| formula | symmetry | case | theory | remark | result |
|---|---|---|---|---|---|
| triclinic C₂F₆Hg₂O₆S₂ | P1̄, #2 | at 6 GPa | HSE06+D3(BJ) | - | theoretical smallest valence-to-conduction band gap at the same k-point 4.836 eV |
| orthorhombic Sn₃Si | Imm2, #44 | at 1 GPa | SevenNet-l3i5+D3(BJ) (machine-learned potential) | - | volume per atom 30.0 A^3/atom |
| trigonal Ga₂InPAs₂ | P3m1, #156 | - | r2SCAN+D4 | doubtful: it includes the strain energy of another functional's geometry | E_form -0.40 eV/atom |
| rhombohedral GeSi₃C₃ | R3m, #160 | at 2.5 GPa | GFN1-xTB (tight binding) | - | density of states within about 0.4 eV of the Fermi energy 0.206 states/eV per atom |